Calculated properties

At the DFT-PBE level, Sc2ZnSi (P4/mmm) shows a DOS within ~0.2 eV of E_F of 0.735 states/eV per atom and an average Fermi velocity of 2.860 10⁵ m/s.
At the WC level, NbMoAs4 (Cm) shows a DOS within ~0.2 eV of E_F of 0.489 states/eV per atom.
At the DFT (LDA) level, Ge2Si3C3Sn2 (P3m1) shows a DOS within ~0.2 eV of E_F of 0.105 states/eV per atom.
At the RPBE level, MnNiSSe (Pmc21) (+1% uniaxial strain along [100]) shows a DOS within ~0.2 eV of E_F of 0.396 states/eV per atom, a spin polarization ratio near the Fermi energy of 84.71 % and a maximum site-projected spin moment of 3.377 μB.